DFT results

[PET-MAD-S 1.6 (machine-learned potential)] B₄NP₂As (Cm): volume = 11.1 Å³ per atom
[r2SCAN+D3(BJ)] SrH₂S₂ (P-3m1): volume = 21.6 Å³ per atom
[SevenNet-l3i5 (machine-learned potential)] Mg₃HfTi₂N₆ (C2/m): volume = 10.4 Å³ per atom
[r²SCAN] Zr₃ON (R3c): volume = 14.4 Å³ per atom
[PET-OMat-S (machine-learned potential)] PtCu₃ (I4/mmm): volume = 12.9 Å³ per atom
[PBEsol] Ag₄Sn (I4/m): volume = 17.8 Å³ per atom
[PBEsol] LaPdCuSn2 (P4/nmm): volume = 21.6 Å³ per atom
[HSE06+D3] SbS₂ (C2/m): volume = 24.3 Å³ per atom